Calculated properties

compound & space group & case & theory & result \\
\hline
InGa$_3$O$_6$ & R3 & biaxially strained by -2% in the (0001) plane & GGA-PBEsol & strain energy 11.97 meV atom⁻¹; average in-plane stress (σ$_{xx}$ + σ$_{yy}$)/2 (tensile > 0) -8.920 GPa \\
CaMgTi$_2$O$_6$ & Imm2 & - & GGA-PBEsol & calculated density 4.015 g/cm^3; nearest-neighbor distance averaged over all atoms 1.969 Å; lattice constant a 5.411 Å; cell length b 7.449 Å; lattice parameter c 5.256 Å; average nearest-neighbor distance at the 12-coordinate Mg site 2.661 Å \\
cubic LaAlO$_3$ & - & -1% [110] uniaxial strain & GGA-PBE & strain energy 1.132 meV atom⁻¹; uniaxial stress (+ tensile, − compressive) -3.361 GPa \\
SrSnO$_2$ & P2$_1$/m & shear strain of +1.5% between the [001] and [010] directions & GGA-PBE & harmonic mean of the directional hole effective masses 2.832 m_0 \\